formula  case  method  remark  adsorption energy of the reactant in the initial state, negative when bound [eV]  overall reaction energy, separated reactants to separated products [eV]  E(adsorbed products) − E(separated reactants) [eV]
amorphous Al2O3 surface with an OH density of 7.2 nm⁻²  etch step *Al + *OH + HF(g) → *Al-F + H2O(g) (HF turning OH into H2O), 1.11 nm² surface cell  r2SCAN+rVV10  not checked against measurements; one patch of a glass that a learned potential made; other bonds change too; the surface is metastable, as it has a lower form  -0.99  -0.03  -0.86